Calculated properties

rVV10 run on ordered Ge0.75Si0.25C (P-6m2), neutral Ge monovacancy (site 1 of 2), 32-atom cell (remark: doubtful: the moment doesn't fit the electron count, so bands are partly filled on this k-mesh) finished: net spin moment of the cell = 1.875 μB, largest spin moment on one atom = 0.327 μB
r2SCAN meta-GGA run on Ni2FeB2 (C2/m) (remark: doubtful: it includes the strain energy of another functional's geometry) finished: energy of mixing from Fe3B2 and Ni3B2 in the Immm structure = 97.48 meV/atom